DFT results

Q: What does r2SCAN meta-GGA give for an interstitial hydrogen atom paired with a substitutional phosphorus atom on the copper site in copper (Cu) (space group Fm-3m, no. 225) (108-site supercell, pair separation 4.01 Å, 1 common host neighbor, H coordinated by 6 Cu)?
A: The relaxation volume change ΔV_rel on pairing is 0.1 Å3, the maximum displacement d_max of the host atoms is 0.05 Å, the q_Bader(H) is -0.28 e, the shortest H-Cu interatomic distance is 1.82 Å, the q_Bader(P) is -0.57 e and the shortest P-Cu interatomic distance is 2.50 Å.

Q: What does r2SCAN meta-GGA give for interstitial N paired with Cu substituting for Al in aluminum (Al) (space group Fm-3m, no. 225) (supercell of 108 sites, d_pair = 2.00 Å, no host neighbors in common, CN(N–Al) = 3)?
A: The relaxation volume change ΔV_rel on pairing is 1.2 Å3, the maximum displacement d_max of the host atoms is 0.10 Å, the q_Bader(Cu) is -0.87 e, the shortest Cu-Al interatomic distance is 2.56 Å, the off-center displacement of Cu is 0.31 Å and the q_Bader(N) is -2.20 e.